Computed values

Formula & System & Method & Remark & log10 of that cell's dilute-gas permeability in mol/(m s Pa) at 25 °C \\
\hline
amorphous ZrSiO4 & one H2O molecule, at one cell's bottleneck, in a ring of 4 Zr, 3 Si and 7 O atoms, centred 2.29 Å from the nearest atom of the undisturbed glass, closest contact H to O 1.90 Å & transition-state theory on r²SCAN+rVV10 & not checked against measurements; a learned potential made the glass; may hold only below about 10^-7 Pa; for the intact gas, which may also react with the glass; uncertain by an order of magnitude or more; a real film may be far more permeable & -13.0 \\
vitreous GeSe & one H2O molecule, at one supercell's bottleneck, with a closest H–Se contact of 2.00 Å and its centre 2.07 Å from the nearest atom of the empty host & transition-state theory on r²SCAN+rVV10 & not checked against measurements; a learned potential made the glass; bonds of the glass change; may hold only below about 10^4 Pa; what the saddle joins is unconfirmed; the barrier is only a lower bound for its path; a lower path may be missing; uncertain by an order of magnitude or more; a real film may be far more permeable & -31.8 \\